Computed values

- solid Fe(C8H14NO)2 (C8H14NO has SMILES CC([O-])=CC(C)=NC(C)C), molecular crystal, space group Iba2, 4 formula units per primitive cell: r²SCAN-D4//rev-vdW-DF2 (remark: the same calculation in rev-vdW-DF2 missed its lab check on differences between like compounds) enthalpy of sublimation at 298 K 124.3 kJ mol⁻¹
- N substituting for O near the a-SiO2/a-InGaZnO4 interface, 1.3 Å into the amorphous InGaZnO4 from interface 1: TASK (remark: one site in one model; one charge is only metastable; the glass itself may hold the carrier; includes a wider rearrangement of the stack; a lower state of another sort isn't counted; an unsure charge correction; its depth differs with its charge; the same calculation in HSE06 missed its lab check) +7/+5 trap level above the valence band edge of amorphous InGaZnO4 -0.69 eV
- shorted capacitor of tetragonal (P42/nmc) Hf0.5Zr0.5O2 (100) between RuAl(110) electrodes, 8 cation planes thick, ordered alloy, clamped to the polar phase's lattice, pseudocubic indices, fourfold axis in the plane along the polar phase's long axis, CsCl-type RuAl strained to fit the film, abrupt single-domain model, at the narrower of its two interfaces: r²SCAN+rVV10 (remark: not checked against measurements) areal density of O(film)–Al(electrode) contacts 8.8 per nm², shortest O(film)–Al(electrode) distance 1.81 Å, average O(film)–Al(electrode) contact distance 1.91 Å, areal density of O(film)–Ru(electrode) contacts 8.8 per nm², shortest O(film)–Ru(electrode) distance 2.19 Å, average O(film)–Ru(electrode) contact distance 2.24 Å
- amorphous HfSiO4, reaction Si-O + H2S → Si-SH + H-O of one molecule with one Si-O bond, at one 1.61 Å bond picked for a low transition state and for a low product, with the attacked Si bonded to 4 O, and the leaving O to 1 Si and 1 Hf at an angle of 137° to the bond: r²SCAN+rVV10 (remark: barely checked against measurements; a learned potential made the glass; other bonds change too; probably about 0.2 eV too low, to judge by coupled cluster on molecules; the search is unsure in glasses with a metal; the highest of 2 saddles; includes the molecule's move from another atom, where it may react more easily; the attacked bond doesn't fully break; a higher saddle may lie on the way) activation barrier ΔE‡ referenced to the molecule's most stable precursor state at the bond 0.58 eV